Hf₅Te₄ (space group I4/m) was studied in BLYP, where its average DOS within approximately ±0.2 eV of the Fermi level equals 0.562 states/eV per atom. Within TPSS, KTiTe₂ (space group R3m) (in the unit cell of KZrTe₂) is found to have an average DOS within approximately ±0.2 eV of the Fermi level of 0.668 states/eV per atom, an average Fermi velocity of 1.015 10⁵ m/s, a DOS spin polarization near EF of 99.10 % and a maximum spin magnetic moment on a single atom of 0.889 Bohr magnetons. CsRbRuCl₄Br₂ (space group I-4m2) was studied in PBEsol, where its average DOS within approximately ±0.2 eV of the Fermi level equals 0.681 states/eV per atom, its DOS spin polarization near EF equals -99.93 %, its VRH shear modulus G equals 6.53 GPa, its E_VRH equals 16.73 GPa, its elastic stiffness coefficient c11 equals 23.37 GPa and its elastic stiffness coefficient c12 equals 6.67 GPa. Ta₄Mo₃ (space group I4/mmm) was studied in WC, where its average DOS within approximately ±0.2 eV of the Fermi level equals 0.839 states/eV per atom. Ce₂N₂Cl₅ (space group Cmmm) (4 GPa) was studied in TPSS (remark: doubtful), where its average DOS within approximately ±0.2 eV of the Fermi level equals 0.870 states/eV per atom. Within vdW-DF-C09, Fe₂PtPd₃Ni₂ (space group Pmmm) is found to have an average DOS within approximately ±0.2 eV of the Fermi level of 0.809 states/eV per atom, a DOS spin polarization near EF of -61.69 % and a maximum spin magnetic moment on a single atom of 3.093 Bohr magnetons. AgAu₂Pb (space group Cmc2₁) was studied in rev-vdW-DF2 (remark: doubtful), where its average DOS within approximately ±0.2 eV of the Fermi level equals 0.369 states/eV per atom. Within rev-vdW-DF2, PtMo₂Te₃Se₃ (space group R3) is found to have an average DOS within approximately ±0.2 eV of the Fermi level of 0.746 states/eV per atom. Within OFR2, MoPtAl (space group Cmmm) is found to have an average DOS within approximately ±0.2 eV of the Fermi level of 0.471 states/eV per atom. RaIrNiSe₆ (space group P312) (in the unit cell of RaIrPtSe₆) was studied in PBEsol, where its average DOS within approximately ±0.2 eV of the Fermi level equals 0.603 states/eV per atom. Within r2SCAN, La₄Pd₃Li (space group Pmm2) is found to have an average DOS within approximately ±0.2 eV of the Fermi level of 0.863 states/eV per atom. Nb₆MnMg (space group Pm-3) (in the unit cell of Nb₆MnAl) was studied in r2SCAN (remark: doubtful), where its average DOS within approximately ±0.2 eV of the Fermi level equals 0.584 states/eV per atom.